A neutral vacancy on the gallium sublattice (V_Ga) in Zr10Ga3Sb3 (P-62m) (32-atom cell, from the pure elements) was studied in DFT (PBEsol), where its energy of formation equals 3.7 eV.
Within r2SCAN meta-GGA, neutral gold on the magnesium site (Au_Mg) (next to 2 Au, 4 Mg and 6 Pt) in Mg6Pt5Au (P2/m) (24-atom cell, from the pure elements) is found to have an energy of formation of 1.3 eV.
Within DFT (PBEsol), a neutral native calcium interstitial (Ca_i) in Ca6InO8 (Fm-3m) (30-atom cell, from the pure elements) is found to have an energy of formation of -8.2 eV.
Within vdW-DF-C09, a neutral vacancy on the tellurium sublattice (V_Te) (site 2 of 5) in ordered Mg0.2Hg0.8Te (Cm) (30-atom cell, from the pure elements) (remark: doubtful: it includes the strain energy of another functional's geometry) is found to have an energy of formation of 2.0 eV.
A neutral vacancy on the tellurium sublattice (V_Te) (site 3 of 3) in Zn8S3Se2Te3 (Pm) (32-atom cell, from the pure elements) was studied in SevenNet-0 (machine-learned potential), where its energy of formation equals 2.3 eV.
Within r2SCAN meta-GGA, neutral calcium on the indium site (Ca_In) in Ca2InBi5 (I4/mmm) (32-atom cell, from the pure elements) is found to have an energy of formation of -1.4 eV.
A neutral vacancy on the iodine sublattice (V_I) (4-fold site) in Ba4BiI5 (Immm) (30-atom cell, from the pure elements) was studied in r²SCAN+D3(BJ)-ATM, where its energy of formation equals 4.1 eV.
A neutral vacancy on the sulfur sublattice (V_S) (site 1 of 3) in a sheet of Nb2RhS6 (45-atom cell, from the pure elements) was studied in PET-MAD-S 1.6 (machine-learned potential), where its energy of formation equals 1.4 eV.
Neutral palladium on the aluminum site (Pd_Al) in ordered PdIn0.75Al0.25 (R3) (32-atom cell, from the pure elements) was studied in DFT (PBEsol) (remark: doubtful), where its energy of formation equals 1.7 eV.
Within HSE06 hybrid DFT, a neutral La vacancy (next to 2 P, 1 Sn and 3 Te) in La4SnPTe2 (P2/m) (32-atom cell, from the pure elements) (remark: doubtful: it includes the strain energy of another functional's geometry) is found to have an energy of formation of 3.8 eV.
A neutral vacancy on the platinum sublattice (V_Pt) (next to 2 S, 2 Se and 2 Te) in Pt5S4Se3Te3 (P1) (30-atom cell, from the pure elements) was studied in rMS-RPBEl (remark: doubtful: it includes the strain energy of another functional's geometry), where its energy of formation equals 1.8 eV.
A neutral vacancy on the lanthanum sublattice (V_La) (next to 1 Ge, 2 S and 3 Te) in La8GeTe4S3 (R-3m) (32-atom cell, from the pure elements) was studied in DFT (PBEsol), where its energy of formation equals 3.1 eV.